Computed values

the gas-phase dissociative ionization e⁻ + CH2=CMeCOOMe → CH3C(CH2)CO⁺ + OCH3 + 2 e⁻ (parent molecule: methyl methacrylate) was studied in r²SCAN-D4//ωB97X-D3(BJ), where its thermochemical onset at 0 K equals 10.74 eV. Within CCSD(T)//ωB97X-D3(BJ), the gas-phase dissociative ionization e⁻ + BH2(OiPr) → BH2 + OiPr⁺ (rearranged) + 2 e⁻ (remark: not checked against measurements) is found to have a thermochemical onset at 0 K of 11.77 eV. Within CCSD(T)//ωB97X-D3(BJ), the electron-impact fragmentation of CHFClI gas into the cation CFClI⁺ and the atomic anion H⁻ (remark: not checked against measurements) is found to have a thermochemical onset at 0 K of 11.23 eV. the gas-phase dissociative electron attachment e⁻ + AlCl3(NMe3) → AlCl2(NMe3)⁻ + Cl was studied in B2GP-PLYP-D3(BJ)//ωB97X-D3(BJ) (remark: not checked against measurements), where its thermochemical onset at 0 K equals 4.22 eV. Within CCSD(T)//ωB97X-D3(BJ), the gas-phase dissociative electron attachment e⁻ + GeH3(OiPr) → GeH3 + OiPr⁻ (remark: not checked against measurements) is found to have a thermochemical onset at 0 K of 2.02 eV. Within CCSD(T)//ωB97X-D3(BJ), dissociative electron ionisation of an isolated BiS molecule (products: Bi, S⁺, 2 e⁻) (remark: not checked against measurements) is found to have a thermochemical onset at 0 K of 13.41 eV. Within PBE0-D3(BJ)//ωB97X-D3(BJ), the gas-phase ion-pair formation e⁻ + AsH2Ph → AsHPh⁺ + H⁻ + e⁻ (remark: not checked against measurements) is found to have a thermochemical onset at 0 K of 9.87 eV. Within PBE0-D3(BJ)//ωB97X-D3(BJ), the electron-induced dipolar dissociation of gaseous SiH3OO into O⁻ and rearranged SiH3O⁺ (parent molecule: silylperoxyl radical) (remark: not checked against measurements) is found to have a thermochemical onset at 0 K of 7.58 eV. the dissociative attachment process e + CF3I → I⁻ + CF3 in the gas phase was studied in B2GP-PLYP-D3(BJ)//ωB97X-D3(BJ) (remark: not checked against measurements), where its thermochemical onset at 0 K equals -0.75 eV. Within CCSD(T)//ωB97X-D3(BJ), the gas-phase ion-pair formation e⁻ + CF3CO → CF3C⁺ (rearranged) + O⁻ + e⁻ (parent molecule: trifluoroacetyl radical) (remark: not checked against measurements) is found to have a thermochemical onset at 0 K of 15.11 eV. Within B2GP-PLYP-D3(BJ)//ωB97X-D3(BJ), dissociative electron attachment to gas-phase SeO2Cl yielding SeO2⁻ + Cl (remark: not checked against measurements) is found to have a thermochemical onset at 0 K of -1.38 eV. dissociative electron attachment to gas-phase ZnHCl yielding ZnH⁻ + Cl was studied in CCSD(T)//ωB97X-D3(BJ) (remark: not checked against measurements), where its thermochemical onset at 0 K equals 3.85 eV. Within ωB97M-V//ωB97X-D3(BJ), the fragmentation of an isolated RuH(PF3) molecule into RuH⁻ and PF3 upon electron attachment (remark: not checked against measurements; spin-contaminated) is found to have a thermochemical onset at 0 K of 1.27 eV. Within r²SCAN-D4//ωB97X-D3(BJ), the gas-phase electron-impact dissociative ionization e + SnFI2 → SnFI⁺ + I + 2e (remark: not checked against measurements) is found to have a thermochemical onset at 0 K of 10.23 eV. the gas-phase dissociative ionization e⁻ + TaF5(AsH3) → TaF4(AsH3) + F⁺ + 2 e⁻ was studied in r²SCAN-D4//ωB97X-D3(BJ) (remark: not checked against measurements), where its thermochemical onset at 0 K equals 23.79 eV. Within B2GP-PLYP-D3(BJ)//ωB97X-D3(BJ), the gas-phase dissociative ionization e⁻ + WF5(NHtBu) → WF5 + NHtBu⁺ (rearranged) + 2 e⁻ (remark: not checked against measurements) is found to have a thermochemical onset at 0 K of 8.40 eV.